Computed values

Within SevenNet-l3i5 (machine-learned potential), HfZr$_3$Nb (P$\bar{1}$, #2) is found to have an arithmetic mean of the Voigt and Reuss shear moduli of 15.64 GPa, a VRH-averaged elastic modulus E of 44.40 GPa, a Poisson's ratio ν$_H$ in the Hill approximation of 0.419, a polycrystalline longitudinal sound velocity of 3.729 km s⁻¹, a polycrystalline shear wave velocity of 1.391 km s⁻¹ and an elastic Debye temperature θ$_D$ of 166.8 K.